crystal	space group	case	functional	remark	result
Au4Al3	Fmmm	-	PBEsol	-	density of states within about 0.4 eV of the Fermi level 0.191 states/eV per atom
hexagonal Mg$_{3}$Lu$_{3}$Ir$_{2}$Au	P-62m, #189	-	PBEsol	-	volume 19.8 Å³ per atom
tetragonal Hf$_{3}$FePt$_{12}$	P4/mmm, #123	-	r²SCAN	-	lattice constant a 3.983 Å; lattice constant c 15.88 Å
tetragonal MgNbCo$_{2}$	P4/mmm, #123	(110) surface, d$_{slab}$ = 8.6 Å	mBEEF	doubtful: it includes the strain energy of another functional's geometry	surface energy 2.00 J/m²
tetragonal Hf$_{2}$Au$_{2}$In	P4$_{2}$/mnm, #136	-	r2SCAN+rVV10+SOC	doubtful: it includes the strain energy of another functional's geometry	formation energy -0.57 eV per atom
tetragonal YCu$_{2}$Ga$_{2}$	P4/nmm, #129	(100) surface, d$_{slab}$ = 6.1 Å	LDA	-	density of states within about 0.2 eV of the Fermi level 0.692 states/eV per atom
LiCrGe2O6	C2/c	(001) surface, 10.2 Å film	r2SCAN+rVV10	-	calculated band gap 1.27 eV
tetragonal MnFe$_{2}$Ni$_{3}$	P4/nmm, #129	(100) surface, d$_{slab}$ = 5.2 Å	HSE06	-	work function 4.44 eV